First-principles data

Formula; Space group; System; Functional; Remark; Result
PtSi2; Fm-3m; -; r2SCAN; -; volume per atom 16.0 A^3/atom
Ra2TlTaO6; Fm-3m; -; r2SCAN; -; volume per atom 15.4 A^3/atom
V3Ru; Immm; -; HSEsol+SOC; -; volume per atom 12.7 A^3/atom
InAuO2; P63/mmc; -; r²SCAN+rVV10; -; computed band gap Eg 0.27 eV
cubic gallium antimonide; -; +6.75% [110]/[001] shear strain; PBEsol; -; lowest Γ-point phonon frequency excluding acoustic modes (imaginary reported as negative) 211.5 cm⁻¹
InGa4As3Sb2; R3m; -; OFR2; -; near-Fermi-level density of states (DOS, window half-width ≈ 0.2 eV) 0.025 states/eV per atom
LaIrPt; P-6m2; at the lattice parameters of LaIrNi; PBEsol; doubtful; "ab-plane electron-phonon resistivity at 300 K 43.84 μΩ-cm; phonon resistivity ρph parallel to c at T = 300 K 42.72 μΩ-cm; λ 0.164; electronic mean free path at T = 300 K 12.31 nm"
beta-tin; -; -3.6% [100] uniaxial strain; r2SCAN; doubtful; strain energy per atom 3.234 meV atom⁻¹
sulfur dioxide; P212121; +1.5% [001]/[010] shear strain; TASK; -; computed band gap Eg 3.58 eV
Zn4SiGeO8; F-43m; -; r²SCAN+D3(BJ)-ATM; -; electron effective mass 0.29 mₑ
ZnCdGa4O8; C2/m; -; MACE-MPA-0 (machine-learned potential); -; formation energy from the elements -1.76 eV per atom
HfIr2Si2; I4/mmm; on the lattice of HfNi2Si2; PBEsol; without LO-TO splitting; highest phonon wavenumber at q = 0 (without LO–TO splitting) 721 cm⁻¹